Calculations on Ca4AuGa (P4/mmm) (with the lattice vectors of Sr4AuGa) with DFT (r2SCAN) yield a basal-plane resistivity due to electron-phonon scattering at room temperature of 33.23 micro-ohm cm, a phonon-limited electrical resistivity ρc at room temperature of 37.35 micro-ohm cm, a λep of 0.342 and an average distance an electron travels between collisions at room temperature of 7.794 nm. Calculations on Mg2Sc2Ag3Zn (P-4m2) with DFT (r2SCAN) yield a basal-plane resistivity due to electron-phonon scattering at room temperature of 18.30 micro-ohm cm, a phonon-limited electrical resistivity ρc at room temperature of 18.10 micro-ohm cm, a λep of 0.353 and an average distance an electron travels between collisions at room temperature of 7.043 nm. With DFT (r2SCAN), we obtain for CaRuNiSi2 (I-4m2) a basal-plane resistivity due to electron-phonon scattering at room temperature of 14.95 micro-ohm cm, a phonon-limited electrical resistivity ρc at room temperature of 10.99 micro-ohm cm, a λep of 0.219 and an average distance an electron travels between collisions at room temperature of 12.31 nm. Calculations on Y3ZnIn2Al3 (P-62m) with DFT (r2SCAN) yield a basal-plane resistivity due to electron-phonon scattering at room temperature of 29.33 micro-ohm cm, a phonon-limited electrical resistivity ρc at room temperature of 42.51 micro-ohm cm, a λep of 0.363 and an average distance an electron travels between collisions at room temperature of 6.737 nm. With DFT (r2SCAN), we obtain for Mg2TiGa (P4/mmm) a basal-plane resistivity due to electron-phonon scattering at room temperature of 17.96 micro-ohm cm, a phonon-limited electrical resistivity ρc at room temperature of 22.10 micro-ohm cm, a λep of 0.191 and an average distance an electron travels between collisions at room temperature of 9.174 nm. With DFT (r2SCAN), we obtain for YScSi (P4/nmm) a basal-plane resistivity due to electron-phonon scattering at room temperature of 73.01 micro-ohm cm, a phonon-limited electrical resistivity ρc at room temperature of 62.85 micro-ohm cm, a λep of 0.301 and an average distance an electron travels between collisions at room temperature of 3.887 nm. Calculations on MgPt4ZnSb (P4/mmm) with DFT (r2SCAN) yield a basal-plane resistivity due to electron-phonon scattering at room temperature of 6.437 micro-ohm cm, a phonon-limited electrical resistivity ρc at room temperature of 4.537 micro-ohm cm, a λep of 0.210 and an average distance an electron travels between collisions at room temperature of 24.30 nm. Calculations on Sr2Y (R-3m) (with the lattice vectors of Sr2Ca) with DFT (PBEsol) (remark: doubtful) yield a basal-plane resistivity due to electron-phonon scattering at room temperature of 195.2 micro-ohm cm, a phonon-limited electrical resistivity ρc at room temperature of 160.8 micro-ohm cm, a λep of 0.563 and an average distance an electron travels between collisions at room temperature of 1.474 nm.